Computed values

wurtzite GaN [P6_3mc, no. 186], substitutional Ge impurity at the Ga site next to the H interstitial, net spin 1 μB at charge +1 and 0 μB at charge 0, in a metastable form at charge 0 by DD-r2SCAN (remark: one charge is never the lowest (negative U); the pair isn't bound at some charges) -> mass-weighted displacement ΔQ between the charge states (+1/0) 2.23 amu^½ Å, largest displacement of an atom between the charge states (+1/0) 0.21 Å
CoSi2 [Fm-3m], free-standing 0.44 nm thick (100) film, 3 atomic layers, both faces Si-terminated by PBEsol on rescaled r2SCAN geometries (remark: not checked against measurements) -> excess energy over the bulk crystal (0 K, surplus atoms referred to diamond Si) 0.648 eV/atom, excess energy per nominal surface area (0 K, surplus atoms referred to diamond Si) 1.84 J/m²
(2 × 2) reconstruction of H-covered GaP(001), reaction As2(g) → As2* (adsorption of a growth species), one H on each dimer, 1.18 nm² cell by r2SCAN+rVV10 (remark: its k-points omit Γ, so the gap may be too wide) -> computed gap of the thin slab with its surface states (before adsorption) 1.89 eV, computed gap of the thin slab with its surface states (with the molecule adsorbed) 1.05 eV
one Fe atom on free-standing graphene with a single C vacancy whose 3 rim atoms are replaced by N by HSE06+rVV10 on r2SCAN+rVV10 geometries (remark: the same calculation in r2SCAN+rVV10 missed its lab check) -> binding energy (at its deepest site, against the free atom, positive if bound) 3.95 eV, energy relative to the free atom (at the transition state for passing through) -2.19 eV, energy relative to an adatom on the pristine sheet (at its deepest site) -3.82 eV, energy relative to an adatom on the pristine sheet (at the transition state for passing through) -2.05 eV
surface reaction AlH(CH3)2Cl(ads) + RuCl3(ads) → Al(CH3)2Cl(ads) + RuHCl3(ads) on Al-terminated RuAl(100) by RPBE//rev-vdW-DF2 (remark: a bond is so stretched that an adsorbate may be little more than its pieces; the barrier may be far too high, as the path may not begin at the reactant's lowest pose) -> activation barrier from the separately adsorbed reactants 1.05 eV
Ge-alloyed polar Pca2₁ ZrO2 with Ge on 6.25% of cation sites, clamped to the polar phase's (111) plane at +2% biaxial strain, in its own lowest orientation, one quasi-random Zr30Ge2O64 cell by PBEsol (remark: not checked against measurements; the best-oriented polar phase is strongly distorted) -> shortest edge of the pseudocubic cell 5.064 Å, middle edge of the pseudocubic cell 5.076 Å, longest edge of the pseudocubic cell 5.329 Å
the reaction Ti(N(CH3)2)4(g) + 2 SiH3CH3(g) → TiSi2(s) + 4 CH3NCH2(g) + 4 H2(g) + 2 CH4(g) by optB88-vdW//rev-vdW-DF2 (remark: this method missed its lab check, putting depositions too far uphill) -> electronic reaction energy 4.56 eV, reaction free energy with each gas at 1 bar (200 °C) -0.34 eV, reaction free energy with each gas at 1 bar (300 °C) -1.22 eV, reaction free energy with each gas at 1 bar (400 °C) -2.11 eV
O-deficient t-ZrO2 (P42/nmc) with 3.12% of O sites vacant and uncompensated, stress-free, Zr32O62 cell by PBEsol (remark: not checked against measurements) -> mean optical permittivity 6.18